According to r2SCAN on r2SCAN+rVV10 geometries, a free-standing (-111) film of 6 cation layers cut from monoclinic (P21/c) HfO2 (with 2 H2O taken up on each face, doped with 1 Al for Hf and 1 interstitial H per 44 Å² cell, dopants in the outermost cation layer) (remark: not checked against measurements) has a reaction energy for Al doping that consumes corundum and H2O and yields monoclinic HfO2 of 0.260 eV per Al. At the PBEsol on r2SCAN+rVV10 geometries level, a polar o-phase (Pca21) ZrO2 (010) film with 6 layers of metal ions and vacuum on both sides (polarization along c, 2×1 supercell of 54 Å², unpassivated, 1 Al on Zr sites plus 1 H_i, dopants in the first subsurface cation layer) (remark: not checked against measurements) shows a reaction energy for Al doping that consumes corundum and H2O and yields monoclinic ZrO2 of -0.317 eV per Al and a Δ(E_vac,near − E_vac,far) on doping (faces near to and far from the dopants) of -0.15 eV.